When Rb6BaBi7O21 (R-3) is calculated with DFT-r2SCAN, the enthalpy of formation is -1.33 eV/atom.
We ran DFT-r2SCAN on cubic CTeY2 (Fd-3m, No. 227) and found that its enthalpy of formation is -1.01 eV/atom.
When the (11-20) facet of trigonal HfNb5 (P-3m1, No. 164) is calculated with r2SCAN+rVV10, the work function is 4.62 eV.
In experiments on GeSeS (β), the density is 3.6 g/cm³ (phase obtained by shock compression). When GeSeS (Pnna) is calculated with vdW-DF-cx, the calculated density is 4.33 g/cc and the energy relative to competing phases is 19 meV per atom.
We ran DFT-r2SCAN on tetragonal CNScTa (P4/mmm, No. 123) and found that its calculated density is 9.41 g/cc, its energy relative to competing phases is 50 meV per atom, its atomization energy per atom is 7.49 eV/atom and its DOS at EF is 0.23 per eV per atom.
We ran HSE06 with spin-orbit coupling on orthorhombic GeS (Cmcm, No. 63) and found that its Eg,dir − Eg (HSE06+SOC) is 0.00 eV and its HSE06 band gap reduction due to spin-orbit coupling is 0.01 eV.
We ran r2SCAN, with independent particles on TiMo3N4 (Fmm2) and found that its extinction coefficient k of the film at 365 nm is 2.41 and its optical constant n of the film at a wavelength of 365 nm is 4.01.
We ran derived from G0W0 from r2SCAN on monoclinic Mo2O8Zr (C2/m, No. 12) and found that its theoretical minimum direct G0W0 band gap without excitonic effects is 4.98 eV.
We ran r2SCAN+DMFT at 600 K with a fixed double counting, paramagnetic, with an assumed rate for phonons on orthorhombic Fe3Te (Pmmn, No. 59) (double counting: fixed, bands: r2scan, kelvin: 600) and found that its DMFT-calculated specific electrical resistance at 600 K is 185 μΩ-cm and its Seebeck coefficient S of the paramagnetic phase at T = 600 K from DMFT is -2 μV K⁻¹.
When the (010) facet of orthorhombic BH4P (Pmn21, No. 31) is calculated with r2SCAN+rVV10, the specific surface energy is 0.11 J/m².
When monoclinic La2S6Sc3 (C2/m, No. 12) is calculated with DFT-r2SCAN, the plasma frequency anisotropy ωp,mid/ωp,max along the principal axes is 0.97, the total solar absorptance of a smooth, flat surface is 59 %, the luminous transmittance in daylight (200 nm film) is 7 %, the plasmonic quality factor −ε1/ε2 at 555 nm is 0.00, the reflectance (555 nm) is 10 % and the reflectance difference between polarizations at 555 nm is 3 points.
We ran r2SCAN+rVV10 on monoclinic GeNaNbO5 (P21/c, No. 14) and found that its magnetic moment per atom is 0.00 Bohr magnetons per atom.